Q: What does r2SCAN+rVV10 give for the reaction O-H* + SiMe3(NMe2) → O-SiMe3* + HNMe2 (first ligand exchange) on amorphous HfO2 with 6.7 OH per nm² (1.19 nm² cell) (remark: one patch of a glass that a learned potential made; the saddle covers only part of the step)?
A: The H-N distance at the transition state (a bond that the reaction forms) is 1.03 Å, the Si-O distance at the transition state (a bond that the reaction forms) is 2.26 Å, the O-H distance at the transition state (a bond that the reaction breaks) is 2.02 Å, the Si-N distance at the transition state (a bond that the reaction breaks) is 1.95 Å and the lower bound on the transition state's imaginary frequency is 99 cm-1.

Q: What does r2SCAN+rVV10 give for the reaction N-H* + Hf(NMe2)4 → N-Hf(NMe2)3* + HNMe2 (first ligand exchange) on AlN(10-10) passivated with NH2 on Al and H on N, one on each top-layer atom (surface supercell of 0.93 nm²) (remark: crowded by its periodic images)?
A: The H-N distance at the transition state (a bond that the reaction forms) is 1.33 Å, the Hf-N distance at the transition state (a bond that the reaction forms) is 2.33 Å, the N-H distance at the transition state (a bond that the reaction breaks) is 1.27 Å, the Hf-N distance at the transition state (a bond that the reaction breaks) is 2.41 Å and the lower bound on the transition state's imaginary frequency is 1118 cm-1.

Q: What does r2SCAN+rVV10 give for the reaction NH2* + HexSH → C6H13S* + NH3 (HexSH = hexanethiol) on amorphous Si3N4 film surface with NH2 and NH site densities of 4.3 and 4.3 nm⁻², respectively (supercell area of 1.16 nm²) (remark: one patch of a glass that a learned potential made; the slab has a lower form)?
A: The H-N distance at the transition state (a bond that the reaction forms) is 1.02 Å, the Si-S distance at the transition state (a bond that the reaction forms) is 2.83 Å, the S-H distance at the transition state (a bond that the reaction breaks) is 2.35 Å, the Si-N distance at the transition state (a bond that the reaction breaks) is 1.86 Å, the lower bound on the transition state's imaginary frequency is 125 cm-1 and the zero-point correction to the transition-state energy (relative to the separated reactants) is 0.11 eV.

Task: estimate the r2SCAN+rVV10 result for the reaction O-Hf(C5H5)(NMe2)2* + HCOOH → O-Hf(C5H5)(NMe2)(O2CH)* + HNMe2 (co-reactant's ligand exchange; following O-H* + HfCp(NMe2)3 → O-Hf(C5H5)(NMe2)2* + HNMe2; the grafted Hf is bonded to one O of the surface) on low-cristobalite SiO2(101) with 4.9 single silanol groups per square nanometre (surface supercell of 1.63 nm²).
Answer: H-N distance at the transition state (a bond that the reaction forms) 1.57 Å, Hf-O distance at the transition state (a bond that the reaction forms) 3.27 Å, O-H distance at the transition state (a bond that the reaction breaks) 1.05 Å, Hf-N distance at the transition state (a bond that the reaction breaks) 2.08 Å and lower bound on the transition state's imaginary frequency 47 cm-1

Task: estimate the r2SCAN+rVV10 result for the reaction O-H* + Zr(NMe2)4 → O-Zr(NMe2)3* + HNMe2 (Zr(NMe2)4 = tetrakis(dimethylamido)zirconium) on hydroxylated monoclinic ZrO2(-111) with 4.5 bridging OH nm⁻² (supercell area of 1.33 nm²).
Answer: H-N distance at the transition state (a bond that the reaction forms) 1.45 Å, Zr-O distance at the transition state (a bond that the reaction forms) 2.28 Å, O-H distance at the transition state (a bond that the reaction breaks) 1.10 Å, Zr-N distance at the transition state (a bond that the reaction breaks) 2.29 Å, lower bound on the transition state's imaginary frequency 458 cm-1 and zero-point correction to the transition-state energy (relative to the separated reactants) 0.13 eV

Q: What does r2SCAN+rVV10 give for the reaction N-H* + SiH(NMe2)3 → N-SiH(NMe2)2* + HNMe2 (first ligand exchange) on Si(100)-2×1 surface with one NH2 and one H per dimer and all NH2 groups aligned on one side of the row (simulation cell of area 1.18 nm²)?
A: The H-N distance at the transition state (a bond that the reaction forms) is 1.14 Å, the Si-N distance at the transition state (a bond that the reaction forms) is 2.45 Å, the N-H distance at the transition state (a bond that the reaction breaks) is 1.50 Å, the Si-N distance at the transition state (a bond that the reaction breaks) is 1.87 Å and the lower bound on the transition state's imaginary frequency is 352 cm-1.

Task: estimate the r2SCAN+rVV10 result for the reaction MoCp2H2 → C10H11Mo* + H* (by C-H scission, with the H going to the surface's N; MoCp2H2 = bis(cyclopentadienyl)dihydridomolybdenum) on bare TiN(100) (1.16 nm² cell) (remark: crowded by its periodic images).
Answer: H-N distance at the transition state (a bond that the reaction forms) 1.28 Å, C-H distance at the transition state (a bond that the reaction breaks) 1.57 Å and lower bound on the transition state's imaginary frequency 1419 cm-1

Q: What does r2SCAN+rVV10 give for the reaction O-H* + SiMe3(NMe2) → O-SiMe3* + HNMe2 (SiMe3(NMe2) = (dimethylamino)trimethylsilane) on amorphous Al2O3 with 7.2 OH/nm² (supercell area of 1.11 nm²) (remark: one patch of a glass that a learned potential made; the saddle may be that of another motion; the slab has a lower form)?
A: The H-N distance at the transition state (a bond that the reaction forms) is 1.04 Å, the Si-O distance at the transition state (a bond that the reaction forms) is 2.71 Å, the O-H distance at the transition state (a bond that the reaction breaks) is 1.99 Å, the Si-N distance at the transition state (a bond that the reaction breaks) is 1.88 Å, the lower bound on the transition state's imaginary frequency is 66 cm-1 and the zero-point correction to the transition-state energy (relative to the separated reactants) is 0.15 eV.

Task: estimate the r2SCAN+rVV10 result for the reaction O-H* + SiMe3(NMe2) → O-SiMe3* + HNMe2 (SiMe3(NMe2) = (dimethylamino)trimethylsilane) on amorphous Ta2O5 with 4.7 OH/nm² (supercell area of 1.27 nm²) (remark: one patch of a glass that a learned potential made; the slab has a lower form).
Answer: H-N distance at the transition state (a bond that the reaction forms) 1.02 Å, Si-O distance at the transition state (a bond that the reaction forms) 1.85 Å, O-H distance at the transition state (a bond that the reaction breaks) 2.23 Å, Si-N distance at the transition state (a bond that the reaction breaks) 2.14 Å and lower bound on the transition state's imaginary frequency 78 cm-1

Q: What does r2SCAN+rVV10 give for the reaction N2H4 → NHNH2* + H* (dissociative adsorption) on bare W(110) (1.13 nm² cell)?
A: The H-N distance at the transition state (a bond that the reaction breaks) is 1.28 Å and the lower bound on the transition state's imaginary frequency is 1204 cm-1.

Task: estimate the r2SCAN+rVV10 result for the reaction BuSH → SBu* + H* (by S-H scission, opening one of the surface's Si-N bonds; BuSH = butanethiol) on amorphous Si2N2O with 1.7 NH2, 3.4 OH and 3.4 NH per nm² (1.18 nm² cell) (remark: one patch of a glass that a learned potential made; the slab has a lower form).
Answer: H-N distance at the transition state (a bond that the reaction forms) 1.15 Å, S-Si distance at the transition state (a bond that the reaction forms) 3.08 Å, S-H distance at the transition state (a bond that the reaction breaks) 1.86 Å, N-Si distance at the transition state (a bond that the reaction breaks) 1.85 Å and lower bound on the transition state's imaginary frequency 192 cm-1

Task: estimate the r2SCAN+rVV10 result for the reaction O-H* + Hf(NMe2)4 → O-Hf(NMe2)3* + HNMe2 (first ligand exchange) on GaN(0001), with OH on three in four of the top Ga atoms and H2O on the rest (surface supercell of 1.05 nm²) (remark: the polar slab has an unscreened field).
Answer: H-N distance at the transition state (a bond that the reaction forms) 1.42 Å, Hf-O distance at the transition state (a bond that the reaction forms) 2.28 Å, O-H distance at the transition state (a bond that the reaction breaks) 1.15 Å, Hf-N distance at the transition state (a bond that the reaction breaks) 2.16 Å and lower bound on the transition state's imaginary frequency 884 cm-1

Q: What does r2SCAN+rVV10 give for the reaction C6H6N* + H2O → aniline + OH* at a full inhibitor layer of aniline (bound by aniline + OH* → C6H6N* + H2O; 2.7 per nm²) on amorphous TiO2 with 4.1 OH/nm² (supercell area of 1.46 nm²) (remark: one patch of a glass that a learned potential made)?
A: The H-N distance at the transition state (a bond that the reaction forms) is 1.39 Å, the O-Ti distance at the transition state (a bond that the reaction forms) is 2.17 Å, the O-H distance at the transition state (a bond that the reaction breaks) is 1.12 Å, the N-Ti distance at the transition state (a bond that the reaction breaks) is 2.16 Å, the lower bound on the transition state's imaginary frequency is 671 cm-1 and the zero-point correction to the transition-state energy (relative to the separated reactants) is 0.00 eV.